DFT results

| crystal | space group | system | method | remark | threshold defect concentration (10% decrease in lattice thermal conductivity κ_lat, 300 K) [cm⁻³] | threshold defect concentration (50% decrease in lattice thermal conductivity κ_lat, 300 K) [cm⁻³] |
|---|---|---|---|---|---|---|
| m-zirconium(IV) oxide | - | Zn-for-Zr substitution, q = -2, w/o free-carrier scattering, directional avg. | HSE06 (partly with r²SCAN force constants) + T-matrix and Boltzmann transport | the same calculation in r2SCAN missed its lab check on dopants that give free carriers; the defect's scattering is probably a little low; the host's anharmonic force constants fit less well than usual | 3.6e+19 | 6.3e+20 |
| wurtzite gallium mononitride | - | interstitial H, q = +1, w/o free-carrier scattering, directional avg. | r²SCAN + T-matrix and Boltzmann transport | this method missed its lab check on dopants that give free carriers; the defect's scattering is probably a little low; rough, as an atom is too loosely held to be harmonic | 3.1e+18 | 6.1e+19 |
| β-trisilicon tetranitride | #176 | Fe-for-Si substitution, q = -2, 4 unpaired e⁻, directional avg., excl. free-carrier scattering | HSE06 (partly with r²SCAN force constants) + T-matrix and Boltzmann transport | the same calculation in r2SCAN missed its lab check on dopants that give free carriers; the defect's scattering is probably a little low; leaves out scattering by the defect's spin or reorientation; may not be converged in the phonon mesh; this method makes the pure crystal's conductivity far too high; a defect's relative effect may be much too large | 2.5e+18 | 3.9e+19 |
| zinc-blende indium monophosphide | - | Ca-for-In substitution, defect charge -1, carrier-phonon scattering not included | PBEsol (partly with r²SCAN force constants) + T-matrix and Boltzmann transport | the same calculation in r2SCAN missed its lab check on dopants that give free carriers; the defect's scattering is probably a little low | 1.5e+18 | 3.1e+19 |